Calculated properties

Ba2AgZn3Sn4 (space group P-4m2) / DFT (r2SCAN) / average atomic basin volume of barium from Bader analysis 27.7 Å³ / average atomic basin volume of silver from Bader analysis 23.6 Å³ / average atomic basin volume of zinc from Bader analysis 19.8 Å³ / average atomic basin volume of tin from Bader analysis 30.1 Å³
NbNiPd2 (space group Pmmn) / DFT (r2SCAN) / occupation n_4d per Nb atom 4.2 / EF-referenced center of mass of the occupied Nb 4d partial DOS -3.00 eV / occupation n_3d per Ni atom 8.8 / EF-referenced center of mass of the occupied Ni 3d partial DOS -1.74 eV / occupation n_4d per Pd atom 9.2 / EF-referenced center of mass of the occupied Pd 4d partial DOS -3.75 eV